## aqueous cleavage of the Si-N bond of Si(NHSiH3)3-NH2 (a cluster model of silicon nitride) by HO2⁻ (keeping its O-O bond), 3 further explicit waters, etchant at 1 mol/L, associative path
ωB97M-V/C-PCM//B3LYP-D4 results
remark: this method missed its lab check
Gibbs energy change ΔG for forming the prereaction complex from the separated reactants at 25 °C: 15.6 kJ mol⁻¹
activation free energy from the separated reactants to the first transition state (Si–O bond formation) at 25 °C: 53.6 kJ mol⁻¹
relative Gibbs energy of intermediate 1 (adduct, 25 °C, separated reactants = 0): 31.6 kJ mol⁻¹
ΔG‡(TS2, H transfer) measured from the separated reactants at 25 °C: 57.1 kJ mol⁻¹
free energy of intermediate 2 (an adduct) with respect to the isolated reactants at 25 °C: 15.7 kJ mol⁻¹
Gibbs free energy of TS3 (Si-O bond formation) relative to the separated reactants at 25 °C: 53.1 kJ mol⁻¹

## reaction Ta((CH3)3CN)(N(CH3)2)3(g) + 3 Al(CH3)3(g) → Al3Ta(s) + CH3C(CH2)CH3(g) + 3 CH3NCH2(g) + 4 C2H4(g) + HCN(g) + 7 H2(g)
ωB97M-V with measured sublimation enthalpies and rev-vdW-DF2's formation energy of the solid results
remark: this method missed its lab check
ΔH_rxn(298 K): 9.44 eV